First-principles data

RPA@PBEsol gives VFeCoGa (F$\bar{4}$3m) (remark: doubtful: it includes the strain energy of another functional's geometry) an enthalpy of formation of -0.26 eV atom⁻¹.
MACE-MPA-0 (machine-learned potential) predicts that MgZn$_{2}$S$_{3}$ (Immm) has an enthalpy of formation of -0.80 eV atom⁻¹.
LDA predicts that ZrTiNiSi$_{3}$ (Amm2) has an enthalpy of formation of -0.61 eV atom⁻¹.
r²SCAN predicts that Y$_{2}$ZrN$_{3}$ (I4/mmm) has an enthalpy of formation of -1.96 eV atom⁻¹.
HSE06 gives Ta$_{2}$SiC (Immm) an enthalpy of formation of -0.25 eV atom⁻¹.
LDA predicts that MoCoPt$_{2}$ (Cmcm) (remark: doubtful: it includes the strain energy of another functional's geometry) has an enthalpy of formation of -0.19 eV atom⁻¹.
HSE06 gives YSc2InN4 (P4/mmm) (remark: doubtful: it includes the strain energy of another functional's geometry) an enthalpy of formation of -1.40 eV atom⁻¹.
HSE06 gives BaAgSiGe2 (I4mm) (remark: doubtful: it includes the strain energy of another functional's geometry) an enthalpy of formation of -0.28 eV atom⁻¹.
rSCAN predicts that TaNbF$_{8}$ (Cmmm) (remark: doubtful: it includes the strain energy of another functional's geometry) has an enthalpy of formation of -3.22 eV atom⁻¹.
PBEsol predicts that TaTi2W3 (Amm2) has an enthalpy of formation of -0.04 eV atom⁻¹.
r²SCAN gives Al$_{2}$SiS (I$\bar{4}$2d) an enthalpy of formation of -0.45 eV atom⁻¹.
SCAN+rVV10 predicts that InAl$_{3}$P$_{2}$As$_{2}$ (Cm) has an enthalpy of formation of -0.56 eV atom⁻¹.
r²SCAN predicts that copper(I) tetracyanoborate (P$\bar{4}$3m) has an enthalpy of formation of 0.17 eV atom⁻¹.
PBEsol predicts that ZrTa$_{3}$Ge$_{2}$ (I4mm) has an enthalpy of formation of -0.49 eV atom⁻¹.
HSE06 predicts that Pb5SnS5Te (P3m1) (remark: doubtful: it includes the strain energy of another functional's geometry) has an enthalpy of formation of -0.45 eV atom⁻¹.
PBEsol predicts that Ga$_{2}$AlBP$_{4}$ (R3m) has an enthalpy of formation of -0.27 eV atom⁻¹.
PET-OMAD-S (machine-learned potential) gives La$_{2}$RhPtGa$_{6}$ (Amm2) an enthalpy of formation of -0.78 eV atom⁻¹.
MS-PBEl predicts that NiSnSb (Pmn2$_{1}$) (remark: doubtful: it includes the strain energy of another functional's geometry) has an enthalpy of formation of -0.22 eV atom⁻¹.
PBEsol gives Ti$_{3}$Mo$_{3}$AgCu (R3) an enthalpy of formation of 0.04 eV atom⁻¹.
r²SCAN gives perovskite potassium trifluorozincate an enthalpy of formation of -2.83 eV atom⁻¹.
r2SCAN+D3(BJ)-ATM gives CsRb2BiF6 (R3) an enthalpy of formation of -2.85 eV atom⁻¹.
PBEsol predicts that In$_{3}$Au$_{4}$Zn (P4/mmm) has an enthalpy of formation of -0.12 eV atom⁻¹.
r2SCAN+rVV10 gives Sr$_{3}$Sn$_{2}$O$_{7}$ (Cmmm) an enthalpy of formation of -2.51 eV atom⁻¹.
PBEsol predicts that Ga$_{2}$AlAs$_{3}$ (P31m) has an enthalpy of formation of -0.35 eV atom⁻¹.